Simulation summary

Compound & Space group & Case & Method & Remark & Result \\
\hline
CaHgBr$_2$ & #166 & (11-20) facet, 6.2-Å-thick slab & HSE12s+SOC & - & VBM depth below vacuum 5.56 eV \\
Fe$_3$PtNi$_2$ & #123 & - & DFT (PBEsol) & - & frequency of the lowest Γ-point optical mode (negative values denote imaginary frequencies) 85.25 1/cm \\
Cd5S2SeTe2 & Cm & - & HISS+SOC & - & calculated band gap 1.50 eV \\
VTeSe$_4$ & #12 & 2D slab, 3 monolayers & PBEsol+DMFT & - & calculated band gap 0.00 eV \\
andalusite (Al$_2$SiO$_5$) & - & Pb$_\text{Al}$ (5-fold site), substitution level 1/8 & mBEEF & - & M$_{tot}$ per cell 0.998 μ_B; largest local spin magnetic moment μ$_{spin}$ 0.334 μ_B \\
Sn$_2$Zr$_3$Se$_8$ & #12 & (110) facet, 13.3-Å-thick slab & HISS & - & VBM depth below vacuum 5.83 eV \\
AsSeCl & #156 & 2D slab, 3 monolayers & r2SCAN+D3(BJ) & - & mean nearest-neighbour (NN) spacing 2.621 Å; separation of the outermost nuclei along the surface normal 15.36 Å; mean spacing of neighbouring layers 6.135 Å \\
Hf2Ti2Se7Te & Pm & sheet, 2 layers & r2SCAN+D3(BJ) & - & cleavage energy 0.39 J m⁻² \\
rutile VO2 & P42/mnm & (110) surface, 6.4 Å film & DFT (r2SCAN) & - & specific surface energy 0.30 J m⁻² \\
ordered Ga$_{0.2}$Al$_{0.8}$N & #71 & - & DFT (PBEsol) & without LO-TO splitting & highest optical phonon frequency at Γ 770 1/cm \\
kesterite Cu$_2$ZnSnS$_4$ & - & Rh$_\text{Sn}$, substitution level 1/4 & DFT (r2SCAN) & - & unit cell dimension a 5.394 Å; lattice constant c 10.67 Å; avg. dopant–NN distance (4 neighbors) 2.294 Å; ΔV$_{atom}$/V$_{atom}$ -2.118 % \\
In$_4$Ga$_2$P$_5$As & #6 & neutral V$_\text{In}$ (site 2 of 4), cell size N$_{atoms}$ = 24 & DFT (r2SCAN) & - & mean outward relaxation of the nearest neighbours around the defect -0.436 Å; largest host-atom relaxation distance 0.777 Å \\
ordered Sr$_{0.5}$Ca$_{0.5}$CuAs & #164 & (11-20) facet, 8.3-Å-thick slab & hybrid DFT (HSE06) & - & VBM depth below vacuum 3.86 eV \\
Ag$_3$CuAl$_3$ & #107 & - & r2SCAN+rVV10 & - & atomic volume 15.3 Å³ per atom \\
CaCd$_2$ & #194 & (10-10) facet, 10.3-Å-thick slab & DFT (r2SCAN) & - & specific surface energy 0.74 J m⁻² \\
MnAlSi & #107 & Bi$_\text{Si}$, substitution level 1/16 & hybrid DFT (HSE06) & doubtful & M$_{tot}$ per cell 0.393 μ_B; largest local spin magnetic moment μ$_{spin}$ 0.261 μ_B \\
Au$_2$Ag$_3$ & - & (100) slab, thickness: approx. 10 Å & hybrid DFT (HSE06) & - & calculated band gap 0.00 eV \\
ZrTi2Pt9 & P-3m1 & - & vdW-DF2 & - & DOS within ~0.4 eV of E$_F$ 0.661 states/eV per atom \\
CaMg5Cu2 & Immm & (010) surface, 8.2 Å film & DFT (r2SCAN) & doubtful & DOS within ~0.2 eV of E$_F$ 0.537 states/eV per atom \\
WMo3S6Te2 & P-6m2 & neutral Mo interstitial, 36-atom cell & DFT (PBEsol) & - & calculated energy of the lowest unoccupied state relative to the highest occupied state 0.000 eV \\
Hf$_3$TaS$_7$Se & #156 & neutral V$_\text{Hf}$ (site 3 of 3), cell size N$_{atoms}$ = 36 & r2SCAN-L & - & DOS within ~0.4 eV of E$_F$ 0.315 states/eV per atom \\
Pt$_3$Cu & #12 & neutral N$_\text{i}$, in the platinum-rich limit, using a cell of 36 atoms & r2SCAN+D3(BJ) & - & E$_{form}$ 2.57 eV \\
WMo2S5Te & P3m1 & As substituting for Te, 1 in 7 & DFT (LDA) & doubtful: it includes the strain energy of another functional's geometry & substitution energy E$_{sub}$ 0.11 eV \\
Zr$_3$S & #1 & neutral V$_\text{Zr}$ (13-fold site), cell size N$_{atoms}$ = 32 & DFT (r2SCAN) & - & DOS within ~0.4 eV of E$_F$ 0.770 states/eV per atom \\